Calculated properties

Nb5Cr4Al in P4/mmm, (101) surface, 12.2 Å film / r2SCAN meta-GGA / surface energy σ: 2.21 J m-2
tetragonal Y2CoAg (110) in P4/mmm, film thickness 7.1 Å / HSE06 hybrid DFT (remark: doubtful: it includes the strain energy of another functional's geometry) / surface energy σ: 1.17 J m-2
orthorhombic Au2InSn (100) in Pmmn, film thickness 4.2 Å / r2SCAN+SOC (remark: doubtful: it includes the strain energy of another functional's geometry) / surface energy σ: 0.66 J m-2
rhombohedral Ti2Ni3Cu3 (10-10) in R32, film thickness 9.8 Å / MACE-MPA-0 (machine-learned potential) / surface energy σ: 1.81 J m-2
tetragonal YSc4N5 (100) in I4/m, film thickness 14.4 Å / r2SCAN meta-GGA / surface energy σ: 1.73 J m-2
MoPd2 in Cmcm, (100) surface, 12.3 Å film / HSE06 hybrid DFT (remark: doubtful: it includes the strain energy of another functional's geometry) / surface energy σ: 2.31 J m-2
tetragonal LaRu2Sb2 (101) in I4/mmm, film thickness 4.1 Å / MACE-MPA-0 (machine-learned potential) / surface energy σ: 1.10 J m-2
trigonal SrLaCu2Sb2 (11-20) in P-3m1, film thickness 4.4 Å / r2SCAN meta-GGA / surface energy σ: 0.96 J m-2
RhNi3Si2 in Pmc21, (010) surface, 6.9 Å film / GGA-PBEsol / surface energy σ: 2.45 J m-2
hexagonal K2HfH6 (10-10) in P-62m, film thickness 5.4 Å / r2SCAN meta-GGA / surface energy σ: 0.47 J m-2
Rh2ZnSn4 in R-3m, (10-11) surface, 7.4 Å film / r2SCAN+D3(BJ)-ATM / surface energy σ: 0.98 J m-2
hexagonal Ti4BiN2S (11-20) in P-6m2, film thickness 8.0 Å / WC (remark: doubtful: it includes the strain energy of another functional's geometry) / surface energy σ: 1.69 J m-2
orthorhombic Sc2ZnN (001) in Cmcm, film thickness 13.3 Å / GGA-PBEsol / surface energy σ: 1.51 J m-2
orthorhombic LaPdGa2Si (100) in Imm2, film thickness 12.5 Å / r2SCAN meta-GGA / surface energy σ: 1.19 J m-2
monoclinic CoAu3Cu2Sn6 (100) in C2/m, film thickness 19.4 Å / HISS (remark: doubtful: it includes the strain energy of another functional's geometry) / surface energy σ: 0.94 J m-2
V3W6Cr2 in C2/m, (110) surface, 12.7 Å film / GGA-PBEsol / surface energy σ: 3.58 J m-2
monoclinic Au6Ag2Zn3 (001) in C2/m, film thickness 10.3 Å / optB88-vdW (remark: doubtful: it includes the strain energy of another functional's geometry) / surface energy σ: 1.20 J m-2
hexagonal MnFeSi (10-10) in P-62m, film thickness 10.9 Å / HSE06 hybrid DFT (remark: doubtful: it includes the strain energy of another functional's geometry) / surface energy σ: 1.93 J m-2
BaSiTe3 in P-1, (010) surface, 7.7 Å film / PBEsol+D3(BJ) (remark: doubtful: it includes the strain energy of another functional's geometry) / surface energy σ: 0.45 J m-2
tetragonal NbWO4 (110) in I41md, film thickness 4.9 Å / HSE06 hybrid DFT (remark: doubtful: it includes the strain energy of another functional's geometry) / surface energy σ: 1.34 J m-2
orthorhombic TaCuGe (001) in Pnma, film thickness 7.4 Å / HSE12s+SOC (remark: doubtful: it includes the strain energy of another functional's geometry) / surface energy σ: 2.16 J m-2
trigonal GaSiO3 (10-10) in P-31m, film thickness 8.1 Å / MACE-MPA-0+D3(BJ) (machine-learned potential) / surface energy σ: 1.29 J m-2
UCdO4 in Cmmm, (010) surface, 14.1 Å film / SOGGA (remark: doubtful: it includes the strain energy of another functional's geometry) / surface energy σ: 0.30 J m-2
ReCr2O6 in P42/mnm, (100) surface, 4.5 Å film / r2SCAN+rVV10 (remark: doubtful: it includes the strain energy of another functional's geometry) / surface energy σ: 1.89 J m-2